{"formula": "CaY2Bi2Te3", "sg": "P4/nmm, #129", "xc": "r2SCAN+rVV10", "formation energy [eV/atom]": -1.36}
{"formula": "Pb3BiAuS5", "sg": "Cm, #8", "xc": "rev-vdW-DF2", "formation energy [eV/atom]": -0.39}
{"formula": "LaRh3SiB", "sg": "P-6m2", "xc": "DFT-LDA", "formation energy [eV/atom]": -0.83}
{"formula": "Y2Ir3Ge5", "sg": "Ibam", "xc": "r2SCAN meta-GGA", "formation energy [eV/atom]": -0.78}